First-principles data

Compound; Symmetry; Case; Method; Result
orthorhombic FeCoNi₂; Pmm2, no. 25; +1% strain along the [001] axis, no transverse cell relaxation; GGA-PBE; "density of states within about 0.2 eV of the Fermi energy 1.031 states/eV per atom; mean Fermi speed 2.627 10⁵ m/s; spin polarization around the Fermi energy -70.31 %; maximum local spin moment 2.792 μB; strain energy Es 1.097 meV per atom; uniaxial stress σ (positive in tension) 3.196 GPa"
Pd2SeTe; P-6m2; -; DFT-LDA; density of states within about 0.2 eV of the Fermi energy 0.550 states/eV per atom
tetragonal FeRh₂Pd; P4mm, no. 99; -; LDA (VWN); "density of states within about 0.2 eV of the Fermi energy 1.502 states/eV per atom; mean Fermi speed 2.671 10⁵ m/s; spin polarization around the Fermi energy -4.31 %; maximum local spin moment 2.798 μB"
hexagonal InBN₂; P-6m2, no. 187; in the GaBN₂ lattice; rev-vdW-DF2; "density of states within about 0.2 eV of the Fermi energy 0.171 states/eV per atom; mean Fermi speed 3.466 10⁵ m/s"
trigonal In₂F; P-3m1, no. 164; -; GGA-PBEsol; "density of states within about 0.2 eV of the Fermi energy 0.257 states/eV per atom; mean Fermi speed 10.92 10⁵ m/s"
orthorhombic GeSiCSn; Pmm2, no. 25; -; RPBE; "density of states within about 0.2 eV of the Fermi energy 0.277 states/eV per atom; mean Fermi speed 8.420 10⁵ m/s"
trigonal TaPt₂S₄Se₂; P-3m1, no. 164; in the TaSn₂S₄Se₂ lattice; PBE+D3(BJ); density of states within about 0.2 eV of the Fermi energy 0.305 states/eV per atom
beta-ZrSi; -; -; GGA-PBEsol; density of states within about 0.2 eV of the Fermi energy 0.283 states/eV per atom
rhombohedral InGa₄As₂Sb₃; R3m, no. 160; biaxial ε∥ = +1%, (0001) plane; GGA-PBEsol; "density of states within about 0.2 eV of the Fermi energy 0.031 states/eV per atom; strain energy Es 1.869 meV per atom; avg. in-plane stress (+ = tension) 1.164 GPa"
Re2S3Se; P3m1; -; LAK; density of states within about 0.2 eV of the Fermi energy 0.755 states/eV per atom
rhombohedral ScBi₂TiO₆; R3, no. 146; -; GGA-PBE; density of states within about 0.2 eV of the Fermi energy 0.240 states/eV per atom
rhombohedral ordered Zr₀.₄Hf₀.₆; R-3m, no. 166; in the Zr₂Ti₃ lattice; GGA-PBEsol; density of states within about 0.2 eV of the Fermi energy 1.268 states/eV per atom
Cu2TlSe2; I4/mmm; -1.5% uniaxial strain along [100]; r²SCAN; "density of states within about 0.2 eV of the Fermi energy 0.454 states/eV per atom; strain energy Es 0.950 meV per atom; uniaxial stress σ (positive in tension) -0.926 GPa"
hexagonal ZnSiN₂; P-6m2, no. 187; -; rev-vdW-DF2; density of states within about 0.2 eV of the Fermi energy 0.403 states/eV per atom
cubic TlBi; Pm-3m, no. 221; under 0.5 GPa; r²SCAN; "density of states within about 0.2 eV of the Fermi energy 0.554 states/eV per atom; mean Fermi speed 11.59 10⁵ m/s"
monoclinic Hf₄PtZn; C2/m, no. 12; in the Hf₄PtCd lattice; r²SCAN; density of states within about 0.2 eV of the Fermi energy 0.586 states/eV per atom